Calculated properties

Compound & Space group & System & Functional & Remark & Result \\
\hline
AuCu8 & I4/mmm & - & EAM (force field) & - & bulk modulus B$_0$ 179 GPa \\
scheelite-type BaWO4 & I41/a & Ga substituting for W, 1 in 8 & r²SCAN+rVV10 & - & substitutional energy 9.30 eV \\
Ta$_2$MoGa (110) & P4/mmm & 4.7 Å film & r²SCAN & - & average DOS within approximately ±0.2 eV of the Fermi level 0.807 states/eV per atom \\
Al$_2$BAs$_3$ (100) & Imm2 & 11.2 Å film & MS-B86bl & - & electron affinity χ 4.17 eV \\
Ba$_2$Ge$_2$As$_3$P & C2 & - & MACE-MPA-0 (machine-learned potential) & - & transverse elastic wave velocity in the polycrystal 1.691 km/s; Θ$_D$ (elastic) 185.6 K \\
InGa$_2$BAs$_4$ & Cm & - & MACE-MPA-0 (machine-learned potential) & - & lowest Γ-point phonon frequency excluding acoustic modes (imaginary reported as negative) 60.51 1/cm \\
FeCo5 & - & (010) film, about 10 Å thick, with Ni for the outermost Co & HSE & - & total magnetic moment per atom 1.72 Bohr magnetons per atom \\
Np$_2$Rh$_2$In (100) & P4/mbm & 7.5 Å film & MACE-MPA-0 (machine-learned potential) & - & surface energy σ 1.31 J/m² \\
Hf$_2$ZrS$_4$Se$_2$ & C2 & - & HSE06+D3 & - & theoretical minimum direct band gap 2.201 eV; hole effective mass m$_h$* harmonically averaged over directions 0.433 mₑ \\
K$_2$Sb$_2$SeTe$_3$ & P1 & Se$_\text{Te}$ (q = 0) (site 2 of 3), 32-atom cell, from the pure elements & GGA-PBEsol & - & E$_{form}$ -0.45 eV \\
TaH2 & - & (111) film, about 10 Å thick & HSE & - & work function Φ 4.05 eV \\
AsNbO$_4$ & P$\bar{1}$ & - & r²SCAN+D3(BJ) & - & electron effective mass m* 2.29 mₑ \\
NaYTl$_2$Cl$_6$ (11$\bar{2}$0) & R$\bar{3}$ & 11.3 Å film & rVV10 & doubtful: it includes the strain energy of another functional's geometry & surface energy σ 0.38 J/m² \\
Nb3Ir4Zn & P4/mmm & Rh substituting for Ir (next to 4 Ir and 8 Nb), 1 in 16 & GGA-PBEsol & - & substitutional energy 0.16 eV \\
PtSSe & P$\bar{3}$m1 & In$_\text{Pt}$, 1 in 8 & rev-vdW-DF2 & - & average DOS within approximately ±0.4 eV of the Fermi level 0.233 states/eV per atom \\
TiMoCu & P4/nmm & - & r²SCAN-L & - & average DOS within approximately ±0.4 eV of the Fermi level 0.576 states/eV per atom \\
pseudobrookite-type Al$_2$TiO$_5$ & - & Fe$_\text{Al}$, 1 in 12 & r²SCAN & - & M$_{tot}$ per cell 5 μ_B; largest local magnetic moment (spin contribution) 3.959 μ_B \\
Rb$_3$K$_5$Pd$_4$S$_4$Se$_4$ & P1 & - & r²SCAN & doubtful & hole effective mass m$_h$* harmonically averaged over directions 1.348 mₑ \\
AgAl$_5$ & P3m1 & - & LAK & - & average DOS within approximately ±0.4 eV of the Fermi level 0.336 states/eV per atom \\
TiWPt$_2$Si$_4$ & P4/mmm & Va$_\text{Pt}$ (q = 0) (next to 2 Pt, 8 Si and 4 W), 32-atom cell & r²SCAN & - & average outward displacement of the defect's nearest neighbors -0.143 Å; maximum host-atom displacement 0.319 Å \\
Ta$_8$Mo & I4/mmm & C$_\text{i}$ (q = 0), 27-atom cell, from the pure elements & rev-vdW-DF2 & doubtful: it includes the strain energy of another functional's geometry & E$_{form}$ -0.97 eV \\
BaMgPdZn & R3m & - & HSE & - & average DOS within approximately ±0.4 eV of the Fermi level 0.472 states/eV per atom \\
Sc$_2$InAlN$_4$ (110) & P4mm & 11.1 Å film & rev-vdW-DF2 & - & electron affinity χ 3.41 eV \\
CaPt$_2$Ga$_2$ & P4/nmm & - & r²SCAN+rVV10 & - & formation energy -0.93 eV atom⁻¹ \\
BaGaAl & P-6m2 & (11-20) surface, 8.9 Å film & r²SCAN & - & work function Φ 3.03 eV \\
Sr$_2$GeO$_4$ & P2$_1$/c & Nb$_\text{Ge}$, 1 in 4 & rSCAN & - & M$_{tot}$ per cell 1 μ_B; largest local magnetic moment (spin contribution) 0.624 μ_B \\
triclinic CuWO$_4$ (110) & - & 3.4 Å film & HISS & not the ground state & largest local magnetic moment (spin contribution) 0.780 μ_B \\
SrZnGa2 & Cmcm & (001) surface, 6.7 Å film & rev-vdW-DF2 & - & work function Φ 2.67 eV \\
BeAl$_2$Te$_4$ & I$\bar{4}$ & Va$_\text{Al}$ (q = 0) (site 2 of 2), 35-atom cell & AM05 & - & M$_{tot}$ per cell 0.997 μ_B; largest local magnetic moment (spin contribution) 0.115 μ_B \\
AsO & P$\bar{1}$ & - & SCAN+rVV10 & - & average DOS within approximately ±0.4 eV of the Fermi level 0.085 states/eV per atom \\
Ta3W & - & (110) film, about 9 Å thick, with Re for the outermost W & GGA-PBEsol & - & average nearest-neighbor distance ⟨d$_{NN}$⟩ 2.709 Å; vertical distance between the top and bottom atoms 6.843 Å; nearest-neighbor distance between a substituted site and the rest of the film 2.632 Å \\
HfCu$_2$ (11$\bar{2}$0) & P6/mmm & 6.3 Å film & HSE03 & - & work function Φ 4.12 eV \\